compound  space group  case  method  result
LaPt2Sn  P63/mmc, No. 194  119Sn Mössbauer spectroscopy  r2SCAN  Sn Mössbauer isomer shift with respect to CaSnO3 or SnO2 1.55 mm/s; Sn quadrupole splitting -0.90 mm/s; zz component of the Sn electric-field-gradient tensor in its principal axis system 10.9 ×10²¹ V/m²; quadrupole asymmetry parameter for tin 0.00
C13H13CuKN2O3S  P-1, No. 2  -  r2SCAN+rVV10  C11 22.4 GPa; C12 10.0 GPa; C13 12.6 GPa; C22 50.4 GPa; C23 8.7 GPa; C33 16.9 GPa